First-principles data

- CdAg₂GeSe₃Te (Amm2): DFT-r2SCAN volume 28.0 Å^3/atom
- Ag5In2Sn2 (P-1), (001) surface, 11.2 Å film: DFT-r2SCAN D(E) averaged from about 0.2 eV below to about 0.2 eV above EF 0.304 states/eV per atom
- Be₂H₃BO₅ (P1): rVV10 computed direct gap Eg,dir 5.375 eV
- Rh₆MoGe (P4/mmm): PET-MAD-S 1.6 (machine-learned potential) volume 13.9 Å^3/atom